First-principles data

Calculations on an isolated system of one neutral hydrogen atom and one neutral lanthanum atom (lowest electronic state found, classical scattering by the repulsive part of the potential, by centre-of-mass energy) with scalar-relativistic ωB97M-V (remark: not checked against measurements) yield a momentum-transfer cross section at 100 eV of 1.35 Å², a momentum-transfer cross section at 300 eV of 0.616 Å², a momentum-transfer cross section at 1000 eV of 0.224 Å² and a momentum-transfer cross section at 3000 eV of 0.0737 Å².
Calculations on an isolated system of one neutral fluorine atom and one neutral silicon atom (lowest electronic state found, classical scattering by the repulsive part of the potential, by centre-of-mass energy) with scalar-relativistic ωB97M-V (remark: not checked against measurements) yield a momentum-transfer cross section at 100 eV of 2.08 Å², a momentum-transfer cross section at 300 eV of 1.17 Å², a momentum-transfer cross section at 1000 eV of 0.478 Å² and a momentum-transfer cross section at 3000 eV of 0.191 Å².
Calculations on an isolated system of one neutral oxygen atom and one neutral arsenic atom (lowest electronic state found, classical scattering by the repulsive part of the potential, by centre-of-mass energy) with scalar-relativistic LDA (remark: not checked against measurements) yield a momentum-transfer cross section at 100 eV of 2.43 Å², a momentum-transfer cross section at 300 eV of 1.44 Å², a momentum-transfer cross section at 1000 eV of 0.676 Å² and a momentum-transfer cross section at 3000 eV of 0.303 Å².
Calculations on an isolated pair of neutral Na and Bi atoms (lowest electronic state found, classical scattering by the repulsive part of the potential, by centre-of-mass energy) with scalar-relativistic r²SCAN (remark: not checked against measurements) yield a momentum-transfer cross section at 100 eV of 4.01 Å², a momentum-transfer cross section at 300 eV of 2.43 Å², a momentum-transfer cross section at 1000 eV of 1.24 Å² and a momentum-transfer cross section at 3000 eV of 0.612 Å².
With scalar-relativistic PBE0, we obtain for an isolated system of one neutral cesium atom and one neutral osmium atom (lowest electronic state found, classical scattering by the repulsive part of the potential, by centre-of-mass energy) (remark: not checked against measurements) a momentum-transfer cross section at 100 eV of 5.74 Å², a momentum-transfer cross section at 300 eV of 3.81 Å², a momentum-transfer cross section at 1000 eV of 2.22 Å² and a momentum-transfer cross section at 3000 eV of 1.25 Å².
With scalar-relativistic r²SCAN, we obtain for an isolated system of one neutral gallium atom and one neutral antimony atom (lowest electronic state found, classical scattering by the repulsive part of the potential, by centre-of-mass energy) (remark: not checked against measurements) a momentum-transfer cross section at 100 eV of 4.46 Å², a momentum-transfer cross section at 300 eV of 2.88 Å², a momentum-transfer cross section at 1000 eV of 1.62 Å² and a momentum-transfer cross section at 3000 eV of 0.849 Å².
Calculations on an isolated pair of neutral S and Mn atoms (lowest electronic state found, classical scattering by the repulsive part of the potential, by centre-of-mass energy) with scalar-relativistic PBE0 (remark: not checked against measurements) yield a momentum-transfer cross section at 100 eV of 3.00 Å², a momentum-transfer cross section at 300 eV of 1.81 Å², a momentum-transfer cross section at 1000 eV of 0.898 Å² and a momentum-transfer cross section at 3000 eV of 0.412 Å².
Calculations on an isolated system of one neutral yttrium atom and one neutral lead atom (lowest electronic state found, classical scattering by the repulsive part of the potential, by centre-of-mass energy) with scalar-relativistic Hartree-Fock (remark: not checked against measurements) yield a momentum-transfer cross section at 100 eV of 5.91 Å², a momentum-transfer cross section at 300 eV of 3.67 Å², a momentum-transfer cross section at 1000 eV of 2.07 Å² and a momentum-transfer cross section at 3000 eV of 1.13 Å².
Calculations on an isolated system of one neutral chromium atom and one neutral indium atom (lowest electronic state found, classical scattering by the repulsive part of the potential, by centre-of-mass energy) with scalar-relativistic CCSD(T) (remark: not checked against measurements; less sure, as one determinant describes the pair poorly) yield a momentum-transfer cross section at 100 eV of 4.50 Å², a momentum-transfer cross section at 300 eV of 2.69 Å², a momentum-transfer cross section at 1000 eV of 1.42 Å² and a momentum-transfer cross section at 3000 eV of 0.751 Å².
Calculations on an isolated pair of neutral F and Zr atoms (lowest electronic state found, classical scattering by the repulsive part of the potential, by centre-of-mass energy) with scalar-relativistic MP2 (remark: not checked against measurements) yield a momentum-transfer cross section at 100 eV of 2.70 Å², a momentum-transfer cross section at 300 eV of 1.66 Å² and a momentum-transfer cross section at 1000 eV of 0.841 Å².
With scalar-relativistic ωB97M-V, we obtain for an isolated system of one neutral silver atom and one neutral iodine atom (lowest electronic state found, classical scattering by the repulsive part of the potential, by centre-of-mass energy) (remark: not checked against measurements) a momentum-transfer cross section at 100 eV of 5.40 Å², a momentum-transfer cross section at 300 eV of 3.57 Å², a momentum-transfer cross section at 1000 eV of 2.04 Å² and a momentum-transfer cross section at 3000 eV of 1.10 Å².
Calculations on an isolated system of one neutral arsenic atom and one neutral mercury atom (lowest electronic state found, classical scattering by the repulsive part of the potential, by centre-of-mass energy) with scalar-relativistic LDA (remark: not checked against measurements) yield a momentum-transfer cross section at 100 eV of 4.85 Å², a momentum-transfer cross section at 300 eV of 3.19 Å², a momentum-transfer cross section at 1000 eV of 1.82 Å² and a momentum-transfer cross section at 3000 eV of 1.00 Å².
Calculations on an isolated system of one neutral fluorine atom and one neutral lanthanum atom (lowest electronic state found, classical scattering by the repulsive part of the potential, by centre-of-mass energy) with scalar-relativistic Hartree-Fock (remark: not checked against measurements; the basis may hold a barely bound electron too tightly) yield a momentum-transfer cross section at 3000 eV of 0.467 Å².
Calculations on an isolated system of one neutral silver atom and one neutral platinum atom (lowest electronic state found, classical scattering by the repulsive part of the potential, by centre-of-mass energy) with scalar-relativistic PBE0 (remark: not checked against measurements) yield a momentum-transfer cross section at 100 eV of 5.43 Å², a momentum-transfer cross section at 300 eV of 3.56 Å², a momentum-transfer cross section at 1000 eV of 2.07 Å² and a momentum-transfer cross section at 3000 eV of 1.18 Å².
Calculations on an isolated system of one neutral boron atom and one neutral bismuth atom (lowest electronic state found, classical scattering by the repulsive part of the potential, by centre-of-mass energy) with scalar-relativistic PBE0 (remark: not checked against measurements) yield a momentum-transfer cross section at 100 eV of 2.93 Å², a momentum-transfer cross section at 300 eV of 1.68 Å², a momentum-transfer cross section at 1000 eV of 0.813 Å² and a momentum-transfer cross section at 3000 eV of 0.366 Å².
Calculations on an isolated pair of neutral Ru and Lu atoms (lowest electronic state found, classical scattering by the repulsive part of the potential, by centre-of-mass energy) with scalar-relativistic CCSD(T) (remark: not checked against measurements; less sure, as one determinant describes the pair poorly) yield a momentum-transfer cross section at 100 eV of 4.59 Å² and a momentum-transfer cross section at 300 eV of 3.12 Å².
With scalar-relativistic r²SCAN, we obtain for an isolated pair of neutral Cr atoms (lowest electronic state found, classical scattering by the repulsive part of the potential, by centre-of-mass energy) (remark: not checked against measurements) a momentum-transfer cross section at 100 eV of 2.74 Å², a momentum-transfer cross section at 300 eV of 1.75 Å², a momentum-transfer cross section at 1000 eV of 0.987 Å² and a momentum-transfer cross section at 3000 eV of 0.499 Å².
With scalar-relativistic MP2, we obtain for an isolated system of one neutral oxygen atom and one neutral platinum atom (lowest electronic state found, classical scattering by the repulsive part of the potential, by centre-of-mass energy) (remark: not checked against measurements) a momentum-transfer cross section at 100 eV of 2.85 Å², a momentum-transfer cross section at 300 eV of 1.79 Å², a momentum-transfer cross section at 1000 eV of 0.956 Å² and a momentum-transfer cross section at 3000 eV of 0.466 Å².
Calculations on an isolated pair of neutral Ru and Pt atoms (lowest electronic state found, classical scattering by the repulsive part of the potential, by centre-of-mass energy) with scalar-relativistic MP2 (remark: not checked against measurements; far from CCSD(T), as second order isn't enough) yield a momentum-transfer cross section at 100 eV of 4.96 Å².
Calculations on an isolated pair of neutral N and Rh atoms (lowest electronic state found, classical scattering by the repulsive part of the potential, by centre-of-mass energy) with scalar-relativistic r²SCAN (remark: not checked against measurements) yield a momentum-transfer cross section at 100 eV of 2.36 Å², a momentum-transfer cross section at 300 eV of 1.49 Å², a momentum-transfer cross section at 1000 eV of 0.761 Å² and a momentum-transfer cross section at 3000 eV of 0.340 Å².
Calculations on an isolated system of one neutral boron atom and one neutral tin atom (lowest electronic state found, classical scattering by the repulsive part of the potential, by centre-of-mass energy) with scalar-relativistic PBE0 (remark: not checked against measurements) yield a momentum-transfer cross section at 100 eV of 2.63 Å², a momentum-transfer cross section at 300 eV of 1.47 Å², a momentum-transfer cross section at 1000 eV of 0.683 Å² and a momentum-transfer cross section at 3000 eV of 0.289 Å².
Calculations on an isolated system of one neutral nitrogen atom and one neutral tantalum atom (lowest electronic state found, classical scattering by the repulsive part of the potential, by centre-of-mass energy) with scalar-relativistic Hartree-Fock (remark: not checked against measurements) yield a momentum-transfer cross section at 100 eV of 2.67 Å², a momentum-transfer cross section at 300 eV of 1.66 Å², a momentum-transfer cross section at 1000 eV of 0.851 Å² and a momentum-transfer cross section at 3000 eV of 0.406 Å².
Calculations on an isolated pair of neutral As and Ba atoms (lowest electronic state found, classical scattering by the repulsive part of the potential, by centre-of-mass energy) with scalar-relativistic CCSD(T) (remark: not checked against measurements; less sure, as one determinant describes the pair poorly) yield a momentum-transfer cross section at 100 eV of 5.32 Å² and a momentum-transfer cross section at 300 eV of 3.25 Å².
With scalar-relativistic r²SCAN, we obtain for an isolated system of one neutral calcium atom and one neutral molybdenum atom (lowest electronic state found, classical scattering by the repulsive part of the potential, by centre-of-mass energy) (remark: not checked against measurements) a momentum-transfer cross section at 100 eV of 3.96 Å², a momentum-transfer cross section at 300 eV of 2.44 Å², a momentum-transfer cross section at 1000 eV of 1.30 Å² and a momentum-transfer cross section at 3000 eV of 0.637 Å².